Relaxed structures from a DFT study of these cases:
- a 2-atom Co cluster on α-cristobalite SiO2(101) with 4.9 single silanols per nm²
- a single Co adatom on α-cristobalite SiO2(101) with 4.9 single silanols per nm²
- a 3-atom Co cluster on α-cristobalite SiO2(101) with 4.9 single silanols per nm²
- a 4-atom Co cluster on α-cristobalite SiO2(101) with 4.9 single silanols per nm²
- a 5-atom Co cluster on α-cristobalite SiO2(101) with 4.9 single silanols per nm²
- a 6-atom Co cluster on α-cristobalite SiO2(101) with 4.9 single silanols per nm²

They can include metastable forms and reference structures, such as a clean host or a free molecule. Learned potentials proposed many of the starting structures, and made any amorphous part.

A slab (Co2H16O64Si32, net moment 4 μB), relaxed in rev-vdW-DF2 with the first 40 atoms held:
114
Lattice="12.8567 0 0 -2.0524 12.6918 0 0 0 26.8" pbc="T T F"
H 7.08 2.814 2
H 3.353 5.987 2
H -0.375 9.16 2
H 8.755 12.333 2
H 1.73 0.184 2.474
H 10.859 3.357 2.474
H 7.132 6.53 2.474
H 3.405 9.703 2.474
O 5.86 1.102 3.332
O 2.133 4.275 3.332
O 11.262 7.448 3.332
O 7.535 10.621 3.332
Si 6.589 2.542 3.355
Si 2.862 5.715 3.355
Si -0.866 8.888 3.355
Si 8.264 12.061 3.355
Si 2.254 0.294 3.843
O 9.267 0.518 3.774
Si 11.383 3.467 3.843
O 5.539 3.691 3.774
Si 7.656 6.64 3.843
O 1.812 6.864 3.774
Si 3.929 9.813 3.843
O 10.941 10.037 3.774
O 0 2.816 3.898
O 9.129 5.989 3.898
O 5.402 9.162 3.898
O 1.675 12.335 3.898
Si 5.232 0.017 4.345
O 2.383 1.84 4.29
Si 1.505 3.19 4.345
O 11.512 5.013 4.29
Si 10.634 6.363 4.345
O 7.785 8.186 4.29
Si 6.907 9.536 4.345
O 4.058 11.359 4.29
O 7.806 2.578 4.414
O 4.078 5.75 4.414
O 0.351 8.923 4.414
O 9.48 12.096 4.414
Si 9.105 1.714 4.873
O 10.413 2.677 4.891
Si 5.379 4.889 4.878
O 6.69 5.847 4.89
Si 1.647 8.06 4.873
O 2.96 9.016 4.891
Si 10.784 11.237 4.868
O -0.766 12.198 4.889
O 5.253 0.661 5.837
O 1.534 3.845 5.83
O 10.634 7.012 5.835
O 6.951 10.165 5.843
O 8.903 1.13 6.38
O 5.193 4.32 6.393
O 1.393 7.484 6.373
O 10.597 10.659 6.374
O 0.036 2.18 7.234
Si 4.585 0.408 7.292
Si 0.838 3.599 7.269
O 9.187 5.358 7.307
Si 9.975 6.79 7.295
O 5.446 8.507 7.252
Si 6.249 9.922 7.283
O 1.765 11.661 7.273
O 3.546 1.614 7.623
O -0.195 4.811 7.59
O 8.953 8.001 7.645
O 5.226 11.151 7.577
Si 9.387 1.321 7.928
Si 1.92 7.658 7.909
Si 11.091 10.895 7.911
Si 5.642 4.538 7.95
O 3.391 7.001 8.055
O 10.868 0.707 8.17
O 7.122 3.908 8.221
O -0.307 10.241 8.176
O 9.52 2.903 8.302
O 5.783 6.106 8.342
O 2.078 9.225 8.312
O -1.612 12.471 8.275
O 5.747 0.45 8.434
Si 12.415 1.137 8.401
O 1.988 3.619 8.42
Si 8.678 4.279 8.416
O 11.149 6.83 8.418
Si 4.907 7.48 8.412
Si 1.25 10.618 8.428
O 7.388 9.957 8.454
Si 3.307 2.736 8.785
Si -0.417 5.911 8.775
Si 8.75 9.137 8.796
Si 5.002 12.23 8.78
O 8.339 0.538 8.896
O 4.586 3.736 8.893
O 0.888 6.873 8.902
O 10.005 10.161 8.871
O 5.041 8.262 9.836
O -0.222 1.841 9.868
O 8.967 4.933 9.927
O 1.475 11.307 9.9
H 0.692 1.791 10.215
O 2.919 2.008 10.204
H 9.92 4.964 10.188
O 11.998 5.143 10.163
O 8.619 8.353 10.24
H 4.918 10.498 10.226
H 2.389 11.255 10.245
O 4.648 11.438 10.17
H -0.47 4.266 10.335
H 3.322 1.142 10.391
H 5.528 7.77 10.59
Co 7.824 6.374 10.901
H 7.996 8.67 10.933
Co 6.401 6.724 12.277

A slab (Co3H16O64Si32, net moment 7 μB), relaxed in r2SCAN+rVV10 with the first 40 atoms held:
115
Lattice="12.8567 0 0 -2.0524 12.6918 0 0 0 26.8" pbc="T T F"
H 7.08 2.814 2
H 3.353 5.987 2
H -0.375 9.16 2
H 8.755 12.333 2
H 1.73 0.184 2.474
H 10.859 3.357 2.474
H 7.132 6.53 2.474
H 3.405 9.703 2.474
O 5.86 1.102 3.332
O 2.133 4.275 3.332
O 11.262 7.448 3.332
O 7.535 10.621 3.332
Si 6.589 2.542 3.355
Si 2.862 5.715 3.355
Si -0.866 8.888 3.355
Si 8.264 12.061 3.355
Si 2.254 0.294 3.843
O 9.267 0.518 3.774
Si 11.383 3.467 3.843
O 5.539 3.691 3.774
Si 7.656 6.64 3.843
O 1.812 6.864 3.774
Si 3.929 9.813 3.843
O 10.941 10.037 3.774
O 0 2.816 3.898
O 9.129 5.989 3.898
O 5.402 9.162 3.898
O 1.675 12.335 3.898
Si 5.232 0.017 4.345
O 2.383 1.84 4.29
Si 1.505 3.19 4.345
O 11.512 5.013 4.29
Si 10.634 6.363 4.345
O 7.785 8.186 4.29
Si 6.907 9.536 4.345
O 4.058 11.359 4.29
O 7.806 2.578 4.414
O 4.078 5.75 4.414
O 0.351 8.923 4.414
O 9.48 12.096 4.414
Si 9.102 1.719 4.846
Si 10.78 11.24 4.844
O 10.408 2.671 4.865
Si 5.379 4.892 4.852
O 6.68 5.851 4.863
Si 1.651 8.065 4.853
O 2.954 9.019 4.863
O -0.774 12.194 4.865
O 5.264 0.64 5.838
O 1.534 3.793 5.841
O 10.618 7.015 5.829
O 6.943 10.19 5.811
O 8.882 1.129 6.331
O 10.585 10.648 6.333
O 5.206 4.322 6.351
O 1.462 7.493 6.352
O 5.51 8.498 7.225
Si 6.282 9.918 7.247
Si 4.636 0.383 7.302
Si 0.932 3.557 7.317
O 9.322 5.271 7.273
Si 10.042 6.714 7.306
O 1.805 11.656 7.269
O 0.13 2.153 7.351
O 5.264 11.11 7.604
O 3.634 1.592 7.671
O -0.073 4.774 7.653
Si 9.444 1.291 7.838
O 8.967 7.849 7.758
Si -1.72 10.836 7.841
Si 5.74 4.51 7.871
Si 1.995 7.674 7.872
O 10.905 0.619 7.952
O 3.467 7.037 8.047
O -0.26 10.183 8.012
O 7.212 3.877 8.052
O 9.593 2.843 8.248
O 5.865 6.077 8.259
Si 5.004 7.432 8.343
O 2.138 9.235 8.271
O 7.477 9.93 8.338
O -1.608 12.388 8.254
O 5.8 0.35 8.429
Si 12.41 1.042 8.373
O 2.115 3.574 8.414
Si 8.754 4.218 8.375
O 11.245 6.78 8.378
Si 1.259 10.592 8.366
Si 8.801 9.115 8.739
O 8.418 0.527 8.828
Si 3.45 2.738 8.811
O 4.713 3.742 8.843
Si -0.308 5.914 8.778
O 10.109 10.032 8.799
Si 5.095 12.223 8.774
O 0.972 6.899 8.854
O 5.289 8.052 9.825
O 12.513 1.679 9.864
O 8.891 4.851 9.861
O 1.308 11.229 9.855
H 4.931 8.924 10.034
H 9.783 4.956 10.213
O -0.677 5.242 10.212
H 2.164 11.425 10.248
O 4.895 11.458 10.196
O 3.327 2.11 10.294
O 8.56 8.651 10.326
H 2.633 1.464 10.445
H -0.194 4.453 10.476
H 7.785 8.083 10.46
H 12.185 1.098 10.58
H 5.64 11.521 10.825
Co 8.523 10.348 11.452
Co 7.859 12.376 11.931
Co 10.041 11.821 12.18

A slab (Co3H16O64Si32, net moment 7 μB), relaxed in r2SCAN+rVV10 with the first 40 atoms held:
115
Lattice="12.8567 0 0 -2.0524 12.6918 0 0 0 26.8" pbc="T T F"
H 7.08 2.814 2
H 3.353 5.987 2
H -0.375 9.16 2
H 8.755 12.333 2
H 1.73 0.184 2.474
H 10.859 3.357 2.474
H 7.132 6.53 2.474
H 3.405 9.703 2.474
O 5.86 1.102 3.332
O 2.133 4.275 3.332
O 11.262 7.448 3.332
O 7.535 10.621 3.332
Si 6.589 2.542 3.355
Si 2.862 5.715 3.355
Si -0.866 8.888 3.355
Si 8.264 12.061 3.355
Si 2.254 0.294 3.843
O 9.267 0.518 3.774
Si 11.383 3.467 3.843
O 5.539 3.691 3.774
Si 7.656 6.64 3.843
O 1.812 6.864 3.774
Si 3.929 9.813 3.843
O 10.941 10.037 3.774
O 0 2.816 3.898
O 9.129 5.989 3.898
O 5.402 9.162 3.898
O 1.675 12.335 3.898
Si 5.232 0.017 4.345
O 2.383 1.84 4.29
Si 1.505 3.19 4.345
O 11.512 5.013 4.29
Si 10.634 6.363 4.345
O 7.785 8.186 4.29
Si 6.907 9.536 4.345
O 4.058 11.359 4.29
O 7.806 2.578 4.414
O 4.078 5.75 4.414
O 0.351 8.923 4.414
O 9.48 12.096 4.414
Si 5.378 4.894 4.844
Si 10.781 11.239 4.848
Si 9.105 1.718 4.853
O 10.405 2.677 4.865
O 6.683 5.848 4.865
Si 1.648 8.063 4.852
O 2.952 9.017 4.864
O -0.775 12.195 4.864
O 5.226 0.651 5.833
O 1.536 3.83 5.825
O 10.646 7.011 5.822
O 6.946 10.161 5.832
O 5.196 4.309 6.334
O 1.431 7.469 6.337
O 10.594 10.655 6.341
O 8.922 1.144 6.354
O 0.071 2.167 7.226
Si 4.613 0.417 7.31
Si 0.873 3.572 7.268
O 9.265 5.354 7.299
Si 10.024 6.789 7.287
O 5.465 8.554 7.283
Si 6.298 9.94 7.29
O 1.815 11.673 7.324
O -0.144 4.781 7.61
O 8.992 7.972 7.645
O 5.305 11.17 7.611
O 3.587 1.609 7.684
Si 9.43 1.328 7.881
Si 5.692 4.541 7.855
Si 1.969 7.653 7.855
Si -1.735 10.871 7.857
O 3.44 7.007 8.003
O 10.902 0.71 8.096
O 7.163 3.893 8.066
O -0.279 10.218 8.062
O 5.851 6.107 8.205
O 2.103 9.214 8.234
O -1.598 12.439 8.217
O 9.559 2.903 8.251
Si 8.7 4.254 8.329
O 5.813 0.466 8.394
Si 12.445 1.101 8.351
O 2.02 3.562 8.403
O 11.211 6.814 8.379
Si 4.957 7.449 8.352
O 7.464 9.941 8.412
Si 1.259 10.584 8.396
Si -0.353 5.915 8.747
Si 3.382 2.777 8.793
O 4.635 3.794 8.806
O 0.947 6.868 8.841
Si 8.808 9.115 8.779
O 10.06 10.137 8.831
Si 5.061 12.276 8.77
O 8.393 0.575 8.861
O -0.217 1.76 9.829
O 5.127 8.111 9.824
O 8.849 4.894 9.861
O 1.364 11.158 9.904
H 9.744 5.147 10.146
H 0.641 1.627 10.248
O -0.765 5.216 10.162
O 8.665 8.341 10.197
O 4.725 11.546 10.182
O 3.145 2.169 10.277
H 5.066 10.655 10.319
H 2.241 11.353 10.252
H -0.36 4.369 10.377
H 5.398 7.497 10.535
H 3.856 2.311 10.919
H 8.806 8.832 11.008
Co 7.303 5.129 11.114
Co 6.188 3.417 12.034
Co 5.469 5.566 12.227

A slab (Co3H16O64Si32, net moment 5 μB), relaxed in r2SCAN+rVV10 with the first 40 atoms held:
115
Lattice="12.8567 0 0 -2.0524 12.6918 0 0 0 26.8" pbc="T T F"
H 7.08 2.814 2
H 3.353 5.987 2
H -0.375 9.16 2
H 8.755 12.333 2
H 1.73 0.184 2.474
H 10.859 3.357 2.474
H 7.132 6.53 2.474
H 3.405 9.703 2.474
O 5.86 1.102 3.332
O 2.133 4.275 3.332
O 11.262 7.448 3.332
O 7.535 10.621 3.332
Si 6.589 2.542 3.355
Si 2.862 5.715 3.355
Si -0.866 8.888 3.355
Si 8.264 12.061 3.355
Si 2.254 0.294 3.843
O 9.267 0.518 3.774
Si 11.383 3.467 3.843
O 5.539 3.691 3.774
Si 7.656 6.64 3.843
O 1.812 6.864 3.774
Si 3.929 9.813 3.843
O 10.941 10.037 3.774
O 0 2.816 3.898
O 9.129 5.989 3.898
O 5.402 9.162 3.898
O 1.675 12.335 3.898
Si 5.232 0.017 4.345
O 2.383 1.84 4.29
Si 1.505 3.19 4.345
O 11.512 5.013 4.29
Si 10.634 6.363 4.345
O 7.785 8.186 4.29
Si 6.907 9.536 4.345
O 4.058 11.359 4.29
O 7.806 2.578 4.414
O 4.078 5.75 4.414
O 0.351 8.923 4.414
O 9.48 12.096 4.414
Si 5.377 4.894 4.841
Si 1.653 8.063 4.847
Si 9.097 1.719 4.851
O 10.409 2.665 4.868
O 6.681 5.847 4.862
O 2.95 9.025 4.864
Si 10.781 11.236 4.857
O -0.777 12.197 4.865
O 5.213 0.662 5.827
O 1.554 3.804 5.836
O 10.666 6.972 5.842
O 6.957 10.199 5.812
O 8.832 1.171 6.348
O 5.163 4.308 6.32
O 1.485 7.454 6.333
O 10.631 10.65 6.359
O 5.498 8.536 7.198
Si 4.588 0.493 7.304
O 0.039 2.241 7.306
Si 0.913 3.611 7.299
O 9.261 5.326 7.33
Si 10.047 6.741 7.313
Si 6.286 9.945 7.252
O 1.72 11.779 7.342
O -0.086 4.853 7.581
O 9.036 7.955 7.646
O 5.265 11.145 7.588
O 3.62 1.716 7.682
Si 5.698 4.548 7.825
Si 2.009 7.706 7.844
Si 9.358 1.324 7.869
Si 11.082 10.884 7.901
O 10.833 0.681 7.955
O 7.146 3.849 7.992
O 5.902 6.12 8.146
O 3.476 7.091 8.096
O 2.116 9.292 8.126
O -0.3 10.287 8.198
O -1.692 12.466 8.222
Si 12.339 1.112 8.309
O 9.505 2.871 8.327
Si 5.029 7.465 8.326
O 5.795 0.465 8.376
Si 8.659 4.253 8.378
O 11.219 6.758 8.432
O 7.444 9.943 8.381
Si 1.259 10.63 8.371
O 2.033 3.596 8.453
Si 5.018 12.253 8.744
O 4.635 3.898 8.826
Si -0.276 5.945 8.759
O 0.963 6.983 8.843
Si 8.768 9.098 8.764
O 10.03 10.106 8.846
O 8.37 0.519 8.864
Si 3.417 2.83 8.867
O 8.784 4.966 9.836
O 5.253 8.113 9.802
O 12.404 1.718 9.852
O 1.586 11.104 9.924
H 12.33 2.678 9.976
H 6.156 8.075 10.148
O 4.6 11.511 10.136
O -0.422 5.121 10.156
O 8.398 8.409 10.191
H 2.528 11.205 10.161
O 3.414 2.265 10.354
H 5.07 10.708 10.384
H 8.897 7.629 10.455
H 8.587 4.442 10.616
H 2.738 1.594 10.681
H 0.124 5.379 10.901
Co 0.69 0.801 11.219
Co 0.38 12.039 11.204
Co 1.665 0.249 13.087

A slab (Co3H16O64Si32, net moment 5 μB), relaxed in r2SCAN+rVV10 with the first 40 atoms held:
115
Lattice="12.8567 0 0 -2.0524 12.6918 0 0 0 26.8" pbc="T T F"
H 7.08 2.814 2
H 3.353 5.987 2
H -0.375 9.16 2
H 8.755 12.333 2
H 1.73 0.184 2.474
H 10.859 3.357 2.474
H 7.132 6.53 2.474
H 3.405 9.703 2.474
O 5.86 1.102 3.332
O 2.133 4.275 3.332
O 11.262 7.448 3.332
O 7.535 10.621 3.332
Si 6.589 2.542 3.355
Si 2.862 5.715 3.355
Si -0.866 8.888 3.355
Si 8.264 12.061 3.355
Si 2.254 0.294 3.843
O 9.267 0.518 3.774
Si 11.383 3.467 3.843
O 5.539 3.691 3.774
Si 7.656 6.64 3.843
O 1.812 6.864 3.774
Si 3.929 9.813 3.843
O 10.941 10.037 3.774
O 0 2.816 3.898
O 9.129 5.989 3.898
O 5.402 9.162 3.898
O 1.675 12.335 3.898
Si 5.232 0.017 4.345
O 2.383 1.84 4.29
Si 1.505 3.19 4.345
O 11.512 5.013 4.29
Si 10.634 6.363 4.345
O 7.785 8.186 4.29
Si 6.907 9.536 4.345
O 4.058 11.359 4.29
O 7.806 2.578 4.414
O 4.078 5.75 4.414
O 0.351 8.923 4.414
O 9.48 12.096 4.414
Si 9.11 1.722 4.845
Si 10.776 11.237 4.843
O 10.409 2.678 4.863
Si 5.376 4.893 4.853
O 6.68 5.844 4.863
Si 1.644 8.063 4.853
O 2.95 9.016 4.866
O -0.774 12.188 4.863
O 1.571 3.839 5.816
O 10.632 7.02 5.828
O 6.932 10.187 5.81
O 5.278 0.582 5.866
O 8.948 1.153 6.348
O 5.181 4.311 6.349
O 1.397 7.494 6.345
O 10.547 10.65 6.324
O 0.188 2.095 7.185
O 5.492 8.454 7.17
Si 6.294 9.859 7.248
Si 4.665 0.316 7.334
Si 0.934 3.529 7.256
O 9.229 5.388 7.271
Si 10.048 6.798 7.322
O 1.801 11.609 7.332
O -0.124 4.68 7.628
O 5.271 11.073 7.608
O 3.67 1.533 7.691
O 9.148 8.015 7.827
Si 11.074 10.831 7.833
Si 9.475 1.374 7.862
Si 5.69 4.509 7.875
Si 1.935 7.617 7.865
O 3.418 7.009 7.955
O -0.329 10.136 7.985
O 10.946 0.757 8.093
O 7.173 3.899 8.064
O 9.569 2.939 8.246
O -1.576 12.393 8.22
Si 12.507 1.081 8.331
Si 8.705 4.302 8.348
O 5.786 6.064 8.279
Si 4.93 7.437 8.308
O 2.031 9.163 8.341
O 2.098 3.543 8.376
O 11.26 6.706 8.388
O 7.437 9.864 8.353
Si 1.185 10.536 8.372
O 5.823 0.286 8.482
Si 5.171 12.21 8.743
O 8.428 0.579 8.809
Si 3.414 2.701 8.781
O 4.684 3.694 8.847
Si -0.326 5.808 8.77
O 0.97 6.772 8.848
O 10.016 10.182 8.863
Si 8.673 9.04 9.049
O -0.124 1.757 9.799
O 8.839 4.956 9.843
O 4.987 8.166 9.761
O 1.307 11.248 9.838
H 8.049 6.794 9.917
O 7.688 7.699 9.934
H 0.784 1.735 10.134
H 5.887 8.083 10.135
O 3.037 2.041 10.223
H 9.733 4.984 10.21
O -0.685 5.102 10.192
H 4.774 10.605 10.245
O 5.233 11.461 10.232
H -0.361 4.207 10.337
H 3.515 1.249 10.482
H 1.061 10.723 10.602
Co 9.252 10.935 10.608
Co 7.118 11.049 11.143
Co 8.301 9.019 11.224

A slab (Co3H16O64Si32, net moment 5 μB), relaxed in r2SCAN+rVV10 with the first 40 atoms held:
115
Lattice="12.8567 0 0 -2.0524 12.6918 0 0 0 26.8" pbc="T T F"
H 7.08 2.814 2
H 3.353 5.987 2
H -0.375 9.16 2
H 8.755 12.333 2
H 1.73 0.184 2.474
H 10.859 3.357 2.474
H 7.132 6.53 2.474
H 3.405 9.703 2.474
O 5.86 1.102 3.332
O 2.133 4.275 3.332
O 11.262 7.448 3.332
O 7.535 10.621 3.332
Si 6.589 2.542 3.355
Si 2.862 5.715 3.355
Si -0.866 8.888 3.355
Si 8.264 12.061 3.355
Si 2.254 0.294 3.843
O 9.267 0.518 3.774
Si 11.383 3.467 3.843
O 5.539 3.691 3.774
Si 7.656 6.64 3.843
O 1.812 6.864 3.774
Si 3.929 9.813 3.843
O 10.941 10.037 3.774
O 0 2.816 3.898
O 9.129 5.989 3.898
O 5.402 9.162 3.898
O 1.675 12.335 3.898
Si 5.232 0.017 4.345
O 2.383 1.84 4.29
Si 1.505 3.19 4.345
O 11.512 5.013 4.29
Si 10.634 6.363 4.345
O 7.785 8.186 4.29
Si 6.907 9.536 4.345
O 4.058 11.359 4.29
O 7.806 2.578 4.414
O 4.078 5.75 4.414
O 0.351 8.923 4.414
O 9.48 12.096 4.414
Si 5.375 4.892 4.847
Si 1.652 8.063 4.847
Si 9.098 1.719 4.853
O 10.407 2.669 4.867
O 6.681 5.846 4.864
O 2.952 9.023 4.864
Si 10.78 11.234 4.857
O -0.776 12.192 4.863
O 5.237 0.682 5.814
O 1.565 3.831 5.823
O 10.663 6.967 5.845
O 6.944 10.19 5.82
O 5.155 4.318 6.334
O 1.478 7.461 6.336
O 8.852 1.165 6.352
O 10.611 10.634 6.352
O -0.023 2.309 7.247
O 5.522 8.525 7.244
Si 4.604 0.499 7.284
Si 0.895 3.645 7.272
Si 10.042 6.76 7.317
Si 6.291 9.947 7.27
O 1.78 11.769 7.318
O 9.219 5.367 7.353
O 3.597 1.698 7.637
O -0.073 4.906 7.564
O 9.062 8.007 7.642
O 5.267 11.143 7.618
Si 2.005 7.719 7.845
Si 9.371 1.34 7.875
Si 5.669 4.526 7.852
Si -1.727 10.945 7.863
O 10.845 0.699 7.998
O 7.127 3.846 8.018
O -1.636 12.549 8.038
O 3.465 7.083 8.09
O 2.142 9.298 8.132
O -0.262 10.306 8.093
O 5.866 6.094 8.207
Si 12.36 1.161 8.274
O 9.5 2.895 8.308
O 5.808 0.507 8.36
O 2.005 3.577 8.436
Si 8.641 4.266 8.387
O 11.207 6.776 8.444
Si 5.011 7.454 8.355
O 7.463 9.969 8.39
Si 1.289 10.641 8.36
Si 5.021 12.283 8.745
Si 3.374 2.784 8.839
O 4.609 3.838 8.841
Si -0.277 5.974 8.757
Si 8.799 9.144 8.758
O 8.377 0.538 8.869
O 0.95 7.021 8.853
O 10.064 10.18 8.853
O 12.493 1.787 9.803
O 5.203 8.108 9.835
H -0.309 2.747 9.943
O 8.774 4.962 9.854
O 1.611 11.142 9.901
O -0.398 5.107 10.131
H 2.545 11.339 10.112
O 4.573 11.574 10.147
H 6.085 8.044 10.221
O 8.514 8.485 10.217
O 3.306 2.14 10.299
H 5.019 10.764 10.414
H 9.011 7.697 10.459
H 2.634 1.446 10.563
H 8.607 4.419 10.628
H -0.052 5.483 10.944
Co 10.907 10.798 10.862
Co 0.392 0.349 11.008
Co 0.099 11.706 11.141

A slab (Co3H16O64Si32, net moment 5 μB), relaxed in r2SCAN+rVV10 with the first 40 atoms held:
115
Lattice="12.8567 0 0 -2.0524 12.6918 0 0 0 26.8" pbc="T T F"
H 7.08 2.814 2
H 3.353 5.987 2
H -0.375 9.16 2
H 8.755 12.333 2
H 1.73 0.184 2.474
H 10.859 3.357 2.474
H 7.132 6.53 2.474
H 3.405 9.703 2.474
O 5.86 1.102 3.332
O 2.133 4.275 3.332
O 11.262 7.448 3.332
O 7.535 10.621 3.332
Si 6.589 2.542 3.355
Si 2.862 5.715 3.355
Si -0.866 8.888 3.355
Si 8.264 12.061 3.355
Si 2.254 0.294 3.843
O 9.267 0.518 3.774
Si 11.383 3.467 3.843
O 5.539 3.691 3.774
Si 7.656 6.64 3.843
O 1.812 6.864 3.774
Si 3.929 9.813 3.843
O 10.941 10.037 3.774
O 0 2.816 3.898
O 9.129 5.989 3.898
O 5.402 9.162 3.898
O 1.675 12.335 3.898
Si 5.232 0.017 4.345
O 2.383 1.84 4.29
Si 1.505 3.19 4.345
O 11.512 5.013 4.29
Si 10.634 6.363 4.345
O 7.785 8.186 4.29
Si 6.907 9.536 4.345
O 4.058 11.359 4.29
O 7.806 2.578 4.414
O 4.078 5.75 4.414
O 0.351 8.923 4.414
O 9.48 12.096 4.414
Si 5.377 4.894 4.841
Si 1.653 8.063 4.847
Si 9.097 1.719 4.852
O 10.409 2.665 4.868
O 6.682 5.846 4.862
O 2.95 9.025 4.864
Si 10.782 11.236 4.858
O -0.777 12.197 4.864
O 5.213 0.667 5.824
O 1.558 3.805 5.834
O 10.663 6.968 5.845
O 6.954 10.201 5.812
O 8.833 1.171 6.35
O 5.16 4.314 6.323
O 1.485 7.455 6.334
O 10.637 10.653 6.362
O 5.501 8.53 7.196
Si 6.283 9.943 7.249
Si 4.581 0.494 7.297
O 0.028 2.242 7.29
Si 0.905 3.61 7.29
O 9.248 5.327 7.333
Si 10.041 6.738 7.314
O 1.719 11.777 7.331
O -0.093 4.853 7.568
O 9.036 7.958 7.648
O 5.255 11.139 7.585
O 3.607 1.712 7.674
Si 5.685 4.548 7.831
Si 2.002 7.708 7.846
Si 9.348 1.325 7.874
Si 11.079 10.893 7.906
O 10.825 0.688 7.973
O 7.133 3.851 8.003
O 3.47 7.1 8.106
O 2.102 9.293 8.133
O 5.888 6.118 8.164
O -0.303 10.304 8.219
O -1.702 12.475 8.225
Si 12.333 1.123 8.309
O 9.489 2.871 8.335
Si 5.024 7.469 8.331
O 5.787 0.469 8.37
Si 8.647 4.255 8.383
O 11.21 6.748 8.437
O 7.44 9.946 8.378
Si 1.26 10.64 8.375
O 2.017 3.59 8.453
Si 5.006 12.25 8.737
O 4.619 3.892 8.826
Si -0.281 5.938 8.752
O 0.956 6.978 8.841
Si 8.765 9.103 8.763
O 10.025 10.111 8.847
O 8.359 0.512 8.864
Si 3.402 2.822 8.863
O 12.413 1.749 9.843
O 8.778 4.97 9.84
O 5.252 8.134 9.8
O 1.611 11.129 9.917
H 12.361 2.713 9.957
O -0.42 5.101 10.144
H 6.157 8.099 10.142
H 2.559 11.233 10.138
O 4.57 11.503 10.123
O 8.389 8.415 10.189
O 3.391 2.246 10.346
H 5.015 10.68 10.356
H 8.884 7.635 10.455
H 8.597 4.443 10.621
H 2.708 1.568 10.665
H 0.149 5.34 10.879
Co 0.669 0.796 11.208
Co 0.379 12.041 11.19
Co 1.545 0.134 13.095

A slab (Co3H16O64Si32, net moment 5 μB), relaxed in r2SCAN+rVV10 with the first 40 atoms held:
115
Lattice="12.8567 0 0 -2.0524 12.6918 0 0 0 26.8" pbc="T T F"
H 7.08 2.814 2
H 3.353 5.987 2
H -0.375 9.16 2
H 8.755 12.333 2
H 1.73 0.184 2.474
H 10.859 3.357 2.474
H 7.132 6.53 2.474
H 3.405 9.703 2.474
O 5.86 1.102 3.332
O 2.133 4.275 3.332
O 11.262 7.448 3.332
O 7.535 10.621 3.332
Si 6.589 2.542 3.355
Si 2.862 5.715 3.355
Si -0.866 8.888 3.355
Si 8.264 12.061 3.355
Si 2.254 0.294 3.843
O 9.267 0.518 3.774
Si 11.383 3.467 3.843
O 5.539 3.691 3.774
Si 7.656 6.64 3.843
O 1.812 6.864 3.774
Si 3.929 9.813 3.843
O 10.941 10.037 3.774
O 0 2.816 3.898
O 9.129 5.989 3.898
O 5.402 9.162 3.898
O 1.675 12.335 3.898
Si 5.232 0.017 4.345
O 2.383 1.84 4.29
Si 1.505 3.19 4.345
O 11.512 5.013 4.29
Si 10.634 6.363 4.345
O 7.785 8.186 4.29
Si 6.907 9.536 4.345
O 4.058 11.359 4.29
O 7.806 2.578 4.414
O 4.078 5.75 4.414
O 0.351 8.923 4.414
O 9.48 12.096 4.414
Si 1.643 8.061 4.845
Si 9.107 1.721 4.857
O 10.41 2.674 4.864
Si 5.378 4.894 4.857
O 6.681 5.849 4.862
O 2.95 9.017 4.868
Si 10.783 11.237 4.852
O -0.773 12.195 4.865
O 5.24 0.667 5.82
O 1.544 3.842 5.818
O 10.699 7.024 5.81
O 6.88 10.14 5.846
O 1.369 7.459 6.313
O 8.939 1.172 6.373
O 5.207 4.325 6.36
O 10.621 10.659 6.355
O 0.178 2.124 7.235
O 9.275 5.328 7.194
Si 4.643 0.436 7.293
Si 0.907 3.568 7.268
Si 10.055 6.744 7.251
O 1.886 11.673 7.346
Si 6.326 9.925 7.35
O 5.536 8.531 7.463
O -0.148 4.733 7.63
O 9.027 7.937 7.602
O 3.594 1.599 7.669
O 5.341 11.158 7.729
O 3.438 6.937 7.831
Si 1.973 7.595 7.806
Si 9.481 1.387 7.89
Si 5.718 4.538 7.886
Si -1.69 10.846 7.869
O 10.947 0.755 8.09
O 7.2 3.924 8.082
O -0.213 10.228 8.067
O 2.132 9.156 8.203
O 9.591 2.949 8.286
Si 8.736 4.318 8.347
O 5.823 6.087 8.305
O -1.589 12.403 8.271
O 5.862 0.523 8.351
Si 12.496 1.096 8.371
O 2.076 3.619 8.384
O 11.215 6.766 8.375
Si 4.874 7.402 8.437
O 7.592 9.983 8.36
Si 1.341 10.545 8.363
Si 8.872 9.085 8.727
Si 3.394 2.774 8.774
O 4.699 3.717 8.841
Si -0.341 5.883 8.757
O 0.963 6.837 8.821
O 10.165 10.034 8.847
Si 5.114 12.364 8.77
O 8.458 0.615 8.885
O -0.159 1.772 9.837
O 8.926 5.073 9.785
O 4.623 7.888 9.935
O 1.651 11.157 9.856
H 8.683 7.308 10.111
H 0.727 1.711 10.216
O 3.02 2.143 10.229
H 9.796 4.981 10.198
O -0.721 5.218 10.191
O 8.671 8.281 10.163
O 4.729 11.797 10.28
H 3.779 11.6 10.367
H -0.266 4.413 10.454
H 5.294 8.394 10.489
H 1.444 10.586 10.603
H 3.687 1.649 10.709
Co 7.31 8.956 11.451
Co 5.677 10.52 11.479
Co 6.026 9.172 13.201
